Simulation summary

| Compound | Symmetry | System | Theory | Remark | Result |
|---|---|---|---|---|---|
| the reaction CH3CH2OH* → CH3CH2O* + H* on Pt(111) | - | - | rev-vdW-DF2 | this method missed its lab check | forward barrier E$_{a}$,fwd, referenced to the adsorbed reactant 0.84 eV; saddle-point energy with respect to the gaseous reactant 0.16 eV |
| AlI$_{3}$ adsorbate on the Al/Ni-terminated NiAl(110) surface carrying 3.0 C2H5C5H4 per nm² | - | slab cell with a surface area of 1.64 nm² | optB88-vdW//rev-vdW-DF2 | the same calculation in rev-vdW-DF2 missed its lab check on clean surfaces; an adsorbed state may be short-lived; it may split as it lands; the clean surface's cell may differ in width; it binds differently on the clean surface | ΔΔE_ads vs. clean surface (positive = weaker binding) 0.13 eV |
| (0001)-oriented SiC (4H polytype) with one OH bonded to each uppermost silicon atom | - | band of the bend of OH bonded to Si (mixed with the Si-O stretch of OH bonded to Si; the 4th highest in wavenumber of 4 such; one mode per cell) at the reacting site after the step O-H* + Hf(NMe2)4 → O-Hf(NMe2)3* + HNMe2, 1.0 nm² per periodic cell | rev-vdW-DF2 | not checked against measurements; an idealized termination; the product may have lower forms | absolute IR intensity A per cell (E-field perpendicular to the surface) 2.2 km/mol |
| clean (10$\bar{1}$0) facet of AlN | - | ordered monolayer of the carboxylic acid C19H38O2 (R-COOH → RCOO* + H*, R = octadecyl, H* on a surface anion), surface density 2.59 molecules per nm², 2 in each cell | r2SCAN+rVV10 on rev-vdW-DF2 geometries | this kind of calculation missed its lab check; such changes were mostly too negative | Φ$_{coated}$ − Φ$_{uncoated}$ (step in E$_{vac}$ at zero band bending) -1.44 eV |
| La on Ta's site in amorphous Ru37Ta37N26 | - | mean over sites | RPBE on r2SCAN geometries | not checked against measurements; a learned potential made the glass; some hops don't start from their lowest state; only 1 site gave a value; sites were chosen for an easy hop of the host's atom | vacancy binding energy, E$_{b}$, with a neighbouring Ta vacancy (positive if attractive) 0.18 eV; E$_{m}$ into a neighbouring V_Ta 0.26 eV; vacancy-assisted diffusion activation energy measured from the Ta self-diffusion value (difference of migration barriers, less the binding to the vacancy) -1.49 eV |
| H-transfer step from adsorbed CH$_{2}$F$_{2}$ to the Rh(100) surface, CH$_{2}$F$_{2}$* → CHF$_{2}$* + H* | - | - | rev-vdW-DF2 | - | stretched C-H bond length in the TS geometry (bond breaking) 1.39 Å; ν$_{imag}$ of the transition state (magnitude, slab frozen) 620 1/cm; transition-state net Bader charge of the adsorbate -0.10 e; zero-point vibrational energy correction to the forward reaction barrier -0.16 eV |
| Zr-doped stepped Ru(10$\bar{1}$5) (one dopant atom on the Ru site 3.9 Å below the surface) | - | - | rev-vdW-DF2 | this method missed its lab check on pure metals | substitutional formation energy E$_{form}$ (Zr supplied by solid zirconium, Ru removed to solid ruthenium) -0.61 eV |
| Al | #225 | Cd diffusion by exchange with a vacancy, substituting for Al, as a complex with a vacant Al site | RPBE on r2SCAN geometries | the same calculation in r2SCAN missed its lab check on differences between solutes | activation energy for diffusion including vacancy formation, thermal equilibrium vacancies 1.02 eV; activation energy of diffusion at a fixed vacancy concentration 0.48 eV |